DFT results

Task: estimate the rev-vdW-DF2 result for the band of the Si-N stretch of NH2 bonded to Si (mixed with the motion of the slab's own bonds; 2 modes per cell) at the reacting site before the step N-H* + HfCl4 → N-HfCl3* + HCl on Si(100)-(2×1), with one NH2 and one H on each dimer, and every NH2 on the same side of the row (1.2 nm² cell) (remark: not checked against measurements).
Answer: infrared intensity (per cell, field normal to the surface) 18 km/mol

Task: estimate the DFT-PBEsol result for the band of the Si-O stretch of OH bonded to Si (mixed with the bend of OH bonded to Si; the higher in wavenumber of 2 such; one mode per cell) at the reacting site after the step O-H* + SiMe3Cl → O-SiMe3* + HCl on SiO2 (amorphous, surface OH: 4.1 nm⁻²) (1.5 nm² supercell) (remark: not checked against measurements; one small patch, and a learned potential made the glass; the product may have lower forms).
Answer: infrared intensity (per cell, field normal to the surface) 96 km/mol